Formula  Case  Method  Remark  Result
RP-type layered perovskite Ba$_{4}$Hf$_{3}$O$_{10}$  (001) film at 0% biaxial strain, space group I4/mmm, the ideal Ruddlesden-Popper cell's axes a ≤ b, single domain at 0 K and fixed strain  PBEsol  not checked against measurements; its symmetry isn't settled  out-of-plane dielectric constant between fields of ±1 MV/cm 26.4; induced OOP polarization at a bias field of 1 MV/cm 2.25 μC/cm²; out-of-plane W$_{st}$ at 1 MV/cm 1.12 J/cm³
anatase cell of 16 TiO$_{2}$ units in which indium replaces 1 of the titanium atoms and chlorine replaces 1 of the oxygen atoms  lowest arrangement found, stress-free, space group Pm, the ideal anatase cell's axes a ≤ b, single domain at 0 K and fixed strain  r2SCAN+rVV10 with PBEsol's Born charges and ε∞  this method missed its lab check; the cell is polar, so this may be a frozen ferroelectric's response  b-axis relative permittivity between −1 and +1 MV/cm 81.9; P(1 MV/cm) − P(0) along b 7.16 μC/cm²; energy storage density at 1 MV/cm along b 3.38 J/cm³
perovskite-phase SrHfO$_{3}$ with Na occupying 1 of the Sr sites and F occupying 1 of the O sites in 8 formula units  lowest arrangement found, stress-free, space group Pm, pseudocubic axes a ≤ b ≤ c, single domain at 0 K and fixed strain  r2SCAN+rVV10 with PBEsol's Born charges and ε∞  not checked against measurements  effective dielectric constant along the a axis over a ±1 MV/cm field range 27.4; a-axis polarisation induced by a field of 1 MV/cm in the less polarisable sense 2.31 μC/cm²; stored energy density at 1 MV/cm along a (stiffer field polarity) 1.13 J/cm³
rock-salt MgO supercell with 4 of its 16 Mg atoms replaced by Be  one quasi-random cell, (001) film clamped to the lattice of NbN, space group P1, pseudocubic axes a ≤ b, single domain at 0 K and fixed strain  LDA  not checked against measurements; the rock-salt cell is far from its ideal form; the film keeps a shear from its dopants' order; r2SCAN+rVV10 misses the rise in permittivity seen in real (Be,Mg)O films  out-of-plane dielectric constant between fields of ±1 MV/cm 7.88; through-thickness polarization induced by a 1 MV/cm field (polarity with the weaker response) 0.61 μC/cm²; dielectric energy storage density under 1 MV/cm perpendicular to the film for the stiffer field sign 0.30 J/cm³
perovskite BaZrO$_{3}$ with 1 Ba replaced by Cd in a supercell of 8 formula units  stress-free, space group Pm, pseudocubic axes a ≤ b ≤ c, single domain at 0 K and fixed strain  LDA  not checked against measurements; the cell is polar, so this may be a frozen ferroelectric's response  effective dielectric constant along the a axis over a ±1 MV/cm field range 38.8; dielectric polarisation induced along a by a 1 MV cm⁻¹ field 3.35 μC/cm²; energy storage density at 1 MV/cm along the a axis 1.67 J/cm³
perovskite-phase SrTiO$_{3}$ with Na occupying 1 of the Sr sites and Ta occupying 1 of the Ti sites in 8 formula units  one quasi-random cell, stress-free, space group Cm, pseudocubic axes a ≤ b ≤ c, single domain at 0 K and fixed strain  LDA  the same calculation in r2SCAN+rVV10 missed its lab check; seems to include a switch that may be irreversible; the cell is polar, so this may be a frozen ferroelectric's response; its symmetry isn't settled; omits the quantum motion that keeps real SrTiO3 non-polar  ε$_{r}$ along c between E = −1 and +1 MV/cm 204; field-induced polarisation along c at 1 MV/cm, stiffer sense 10.02 μC/cm²; stored energy density at 1 MV/cm along c (stiffer field polarity) 4.33 J/cm³; field-induced polarisation along c at 1 MV/cm, softer sense 26.00 μC/cm²; energy storage density at 1 MV/cm in the softer direction along the c axis 8.13 J/cm³
(001) SrTiO$_{3}$/CaTiO$_{3}$ perovskite SL  3 and 1 cation planes in turn, stress-free, space group Pmc21, pseudocubic axes a ≤ b, single domain at 0 K and fixed strain  LDA  the same calculation in r2SCAN+rVV10 missed its lab check; the cell is polar, so this may be a frozen ferroelectric's response; omits the quantum motion that keeps real SrTiO3 non-polar  out-of-plane dielectric constant between fields of ±1 MV/cm 165; induced polarization perpendicular to the layers at E = 1 MV/cm 14.53 μC/cm²; out-of-plane ESD at 1 MV/cm 6.05 J/cm³
(110) BaTiO$_{3}$/BaZrO$_{3}$ perovskite SL  2 and 2 cation planes in turn, stress-free, space group Pma2, pseudocubic axes a ≤ b, single domain at 0 K and fixed strain  r2SCAN+rVV10 with PBEsol's Born charges and ε∞  this method missed its lab check; the cell is polar, so this may be a frozen ferroelectric's response  out-of-plane dielectric constant between fields of ±1 MV/cm 73.1; induced polarization perpendicular to the layers at E = 1 MV/cm 6.38 μC/cm²; out-of-plane ESD at 1 MV/cm 3.13 J/cm³
perovskite SrTiO3 with 6 Ba for Sr and 6 Zr for Ti in 8 formula units  one quasi-random cell, stress-free, space group Cm, pseudocubic axes a ≤ b ≤ c, single domain at 0 K and fixed strain  r2SCAN+rVV10 with PBEsol's Born charges and ε∞  not checked against measurements; the cell is polar, so this may be a frozen ferroelectric's response; omits the quantum motion that keeps real SrTiO3 non-polar  b-axis relative permittivity between −1 and +1 MV/cm 73.7; polarisation response to a 1 MV/cm field along b, in the less polarisable sense 5.93 μC/cm²; stored energy density ∫E dP from 0 to 1 MV/cm along b, on the stiffer side of the P–E curve 2.82 J/cm³; ΔP$_{b}$ from 0 to 1 MV/cm (E ∥ b, softer sense) 6.95 μC/cm²; ESD at 1 MV/cm along b (softer bias polarity) 3.42 J/cm³
anatase cell of 16 TiO$_{2}$ units in which dysprosium replaces 1 of the titanium atoms and fluorine replaces 1 of the oxygen atoms  lowest arrangement found, stress-free, space group Pm, the ideal anatase cell's axes a ≤ b, single domain at 0 K and fixed strain  r2SCAN+rVV10 with PBEsol's Born charges and ε∞  this method missed its lab check; functionals give different space groups; seems to include a switch that may be irreversible; the cell is polar, so this may be a frozen ferroelectric's response  b-axis relative permittivity between −1 and +1 MV/cm 88.9; polarisation response to a 1 MV/cm field along b, in the less polarisable sense 5.34 μC/cm²; stored energy density ∫E dP from 0 to 1 MV/cm along b, on the stiffer side of the P–E curve 2.60 J/cm³; ΔP$_{b}$ from 0 to 1 MV/cm (E ∥ b, softer sense) 10.23 μC/cm²; ESD at 1 MV/cm along b (softer bias polarity) 2.96 J/cm³
rutile TiO$_{2}$ with 1 O replaced by S in a supercell of 16 formula units  stress-free, space group Fmm2, the ideal rutile cell's axes a ≤ b, single domain at 0 K and fixed strain  PBEsol  the same calculation in r2SCAN+rVV10 missed its lab check; the rutile cell can't hold a distortion that may lower it; the cell is polar, so this may be a frozen ferroelectric's response; undoped rutile TiO2 comes out much too soft  ε$_{r}$ along c between E = −1 and +1 MV/cm 287; P$_{ind}$ along c (E = 1 MV/cm) 25.35 μC/cm²; W$_{st}$ (1 MV/cm, E ∥ c) 10.65 J/cm³
anatase-phase TiO$_{2}$ with 1 In substituted for Ti and 1 Li inserted interstitially in a cell of 16 formula units  lowest arrangement found, stress-free, space group Pm, the ideal anatase cell's axes a ≤ b, single domain at 0 K and fixed strain  r2SCAN+rVV10 with PBEsol's Born charges and ε∞  this method missed its lab check; functionals give different space groups; the cell is polar, so this may be a frozen ferroelectric's response  b-axis relative permittivity between −1 and +1 MV/cm 81.6; P(1 MV/cm) − P(0) along b 7.14 μC/cm²; energy storage density at 1 MV/cm along b 2.91 J/cm³
rutile-based superlattice of TiO$_{2}$ and GeO$_{2}$ layered parallel to the (101) plane  3 and 1 cation planes in turn, stress-free, space group P21/c, the ideal rutile cell's axes, single domain at 0 K and fixed strain  LDA  the same calculation in r2SCAN+rVV10 missed its lab check; undoped rutile TiO2 comes out much too soft  out-of-plane dielectric constant between fields of ±1 MV/cm 51.0; induced polarization perpendicular to the layers at E = 1 MV/cm 4.43 μC/cm²; out-of-plane ESD at 1 MV/cm 2.21 J/cm³
RP-type layered perovskite Sr$_{4}$Hf$_{3}$O$_{10}$  (001) film at +2% biaxial strain, space group P21/c, the ideal Ruddlesden-Popper cell's axes a ≤ b, single domain at 0 K and fixed strain  LDA  not checked against measurements; the Ruddlesden-Popper cell can't hold tilts that may lower it  out-of-plane dielectric constant between fields of ±1 MV/cm 17.9; induced OOP polarization at a bias field of 1 MV/cm 1.49 μC/cm²; out-of-plane W$_{st}$ at 1 MV/cm 0.75 J/cm³
perovskite PbTiO$_{3}$ with 2 Ti replaced by Zr in a supercell of 8 formula units  one quasi-random cell, stress-free, space group P4mm, pseudocubic axes a ≤ b ≤ c, single domain at 0 K and fixed strain  PBEsol  the same calculation in r2SCAN+rVV10 missed its lab check; functionals give different forms of the perovskite cell; the cell is polar, so this may be a frozen ferroelectric's response  b-axis relative permittivity between −1 and +1 MV/cm 116; P(1 MV/cm) − P(0) along b 10.23 μC/cm²; energy storage density at 1 MV/cm along b 5.01 J/cm³
perovskite SrZrO$_{3}$ with 1 N_O and 1 F_O substitutions in 8 formula units  lowest arrangement found, stress-free, space group P1, pseudocubic axes a ≤ b ≤ c, single domain at 0 K and fixed strain  r2SCAN+rVV10 with PBEsol's Born charges and ε∞  not checked against measurements; the cell is polar, so this may be a frozen ferroelectric's response  effective dielectric constant along the a axis over a ±1 MV/cm field range 32.8; dielectric polarisation induced along a by a 1 MV cm⁻¹ field 2.81 μC/cm²; energy storage density at 1 MV/cm along the a axis 1.40 J/cm³